First-principles data

1. Cs4Ge3S3 in Fmm2: revTPSS density of states within about 0.2 eV of the Fermi energy 0.265 states/eV per atom
2. Fe3RhN in Pm-3m: DFT-PBEsol (remark: doubtful) density of states within about 0.2 eV of the Fermi energy 1.102 states/eV per atom, c11 366.4 GPa, c12 119.6 GPa, Hill-averaged Poisson ratio 0.286, longitudinal acoustic velocity (polycrystalline average) 6.188 km s⁻¹
3. SnSi3CGe3 in Amm2, -2% [010] uniaxial strain: SCAN density of states within about 0.2 eV of the Fermi energy 0.225 states/eV per atom
4. ZrTaSiGe in Pmm2, P = 8 GPa: MS2 density of states within about 0.2 eV of the Fermi energy 0.411 states/eV per atom
5. Si2CGe in P-4m2, under uniaxial strain of -3% in the [100] direction, other dimensions fixed: GFN1-xTB (tight binding) density of states within about 0.2 eV of the Fermi energy 0.133 states/eV per atom, strain energy per atom 10.34 meV atom⁻¹, uniaxial stress (tension positive) -6.814 GPa
6. In3NPAs in P3m1, +4.5% biaxial strain in the (0001) plane: WC density of states within about 0.2 eV of the Fermi energy 0.097 states/eV per atom
7. In4ISe2S in Cm, P = 2 GPa: SCAN density of states within about 0.2 eV of the Fermi energy 0.415 states/eV per atom
8. CsCl-type cobalt monosilicide in Pm-3m: revPBE density of states within about 0.2 eV of the Fermi energy 0.779 states/eV per atom, electron spin polarization in an energy window around EF -57.66 %, maximum spin magnetic moment on a single atom 0.661 μ_B, ΔE (vs. P213 phase) 200.3 meV atom⁻¹